Simulation summary

When BiSbSeTe2 (C2/m) is calculated with PBE+D3(BJ), the a-axis length is 19.82 Å, the unit-cell edge length b is 4.233 Å, the cell parameter along the c axis is 7.348 Å, the theoretical density is 7.217 g/cm^3, the ⟨dNN⟩ is 2.996 Å and the angle between the a and c axes of the conventional cell is 97.01 °.
When a 2D form of HfSTe (P3m1) (number of layers: 4) is calculated with PBE+D3(BJ), the ⟨dNN⟩ is 2.652 Å, the out-of-plane distance between the outermost atoms is 21.97 Å and the avg. interlayer spacing is 6.243 Å.